Simulation summary

Sr2ScTaO6 (space group P4/mmm) by SevenNet-0 (machine-learned potential) (remark: without LO-TO splitting) → top zone-centre optical mode 815 cm⁻¹
Hg$_{2}$MgZn$_{3}$S$_{6}$ (space group Cm) by r2SCAN (remark: without LO-TO splitting) → top zone-centre optical mode 361 cm⁻¹
Sr$_{4}$AsBiO (space group I4mm), lattice fixed to that of Sr$_{4}$SbBiO by PBEsol (remark: without LO-TO splitting) → top zone-centre optical mode 295 cm⁻¹
Nb$_{2}$TaMo (space group C2/m) by HSE06 (remark: without LO-TO splitting) → top zone-centre optical mode 217 cm⁻¹
BaYAgS3 (space group Cmcm) by PET-OMAD-S (machine-learned potential) (remark: without LO-TO splitting) → top zone-centre optical mode 285 cm⁻¹
Hf$_{2}$VMo$_{2}$ (space group R$\bar{3}$m), +3.6% strain applied along the [11$\bar{2}$0] axis by PBEsol (remark: without LO-TO splitting) → top zone-centre optical mode 217 cm⁻¹
SrCu2Te2 (space group I4/mmm), -2.4% uniaxial strain along [100] by PBEsol (remark: without LO-TO splitting) → top zone-centre optical mode 150 cm⁻¹
CsNbS$_{2}$ (space group P$\bar{6}$m2) by PBEsol (remark: without LO-TO splitting) → top zone-centre optical mode 399 cm⁻¹
Sc2ZrPdPt2 (space group C2/c), +2% biaxial strain in the (001) plane by r2SCAN (remark: without LO-TO splitting) → top zone-centre optical mode 227 cm⁻¹
SrAu$_{2}$MgSn (space group I$\bar{4}$m2) by HSE06 (remark: without LO-TO splitting) → top zone-centre optical mode 216 cm⁻¹
InAl$_{3}$P$_{2}$As$_{2}$ (space group R3m) by r2SCAN (remark: without LO-TO splitting) → top zone-centre optical mode 454 cm⁻¹
LaFBrI (space group R3m) by BEEF-vdW (remark: without LO-TO splitting) → top zone-centre optical mode 260 cm⁻¹
Bi$_{2}$SbS (space group R$\bar{3}$m) by r2SCAN (remark: without LO-TO splitting) → top zone-centre optical mode 164 cm⁻¹
CSi3 (space group Pmmn) by HSE06 (remark: without LO-TO splitting) → top zone-centre optical mode 825 cm⁻¹
Ge5Si3 (space group Pm), +3.6% biaxial strain in the (001) plane by MACE-MPA-0 (machine-learned potential) (remark: without LO-TO splitting) → top zone-centre optical mode 316 cm⁻¹
GaAlB$_{3}$N$_{5}$ (space group R3m) by PET-OMAD-S (machine-learned potential) (remark: without LO-TO splitting) → top zone-centre optical mode 1200 cm⁻¹
InGaAs$_{2}$ (space group Cm) by PBEsol (remark: without LO-TO splitting) → top zone-centre optical mode 247 cm⁻¹
KAsTe$_{2}$ (space group R3m) by PBEsol (remark: without LO-TO splitting) → top zone-centre optical mode 186 cm⁻¹
Sr2CdMoO6 (space group I4/m) by SevenNet-0 (machine-learned potential) (remark: without LO-TO splitting) → top zone-centre optical mode 752 cm⁻¹
tetragonal rutile stannic oxide by PBEsol (remark: without LO-TO splitting) → top zone-centre optical mode 733 cm⁻¹; vs observed: highest zone-centre phonon 776 cm⁻¹ (rutile, B2g Raman)
BaPbBO$_{3}$Br (space group P3) by PBEsol (remark: without LO-TO splitting) → top zone-centre optical mode 1206 cm⁻¹
Na$_{3}$TeO$_{3}$F$_{3}$ (space group R3), pressure: 3 GPa by PBEsol (remark: without LO-TO splitting) → top zone-centre optical mode 781 cm⁻¹
AlVW (space group P3m1) by PBEsol (remark: without LO-TO splitting) → top zone-centre optical mode 320 cm⁻¹
Ti$_{2}$VMoN$_{2}$ (space group Imm2) by MACE-MPA-0 (machine-learned potential) (remark: without LO-TO splitting) → top zone-centre optical mode 573 cm⁻¹
Zr2SSeTe2 (space group P3m1) by HSE06+D3(BJ) (remark: without LO-TO splitting) → top zone-centre optical mode 307 cm⁻¹
Cd$_{3}$Hg$_{3}$Se$_{2}$Te$_{4}$ (space group Cm), +2.4% strain applied along the [010] axis by PET-MAD-S 1.6 (machine-learned potential) (remark: without LO-TO splitting) → top zone-centre optical mode 168 cm⁻¹
Cs$_{2}$SrOsO$_{6}$ (space group Fm$\bar{3}$m) by r2SCAN+D3(BJ) (remark: without LO-TO splitting) → top zone-centre optical mode 828 cm⁻¹
SrLa$_{2}$Se$_{2}$F$_{4}$ (space group I4/mmm) by PBEsol (remark: without LO-TO splitting) → top zone-centre optical mode 368 cm⁻¹
Hg$_{4}$ZnS$_{4}$Se (space group R3m) by MACE-MPA-0 (machine-learned potential) (remark: without LO-TO splitting) → top zone-centre optical mode 281 cm⁻¹
CuAu$_{2}$NiIn (space group P3m1) by PBEsol (remark: without LO-TO splitting) → top zone-centre optical mode 213 cm⁻¹
Ta6IrPd (space group I4/mmm) by PET-OMat-S (machine-learned potential) (remark: without LO-TO splitting) → top zone-centre optical mode 175 cm⁻¹
Cd$_{2}$GeTe$_{4}$ (space group I$\bar{4}$) by r2SCAN (remark: without LO-TO splitting) → top zone-centre optical mode 232 cm⁻¹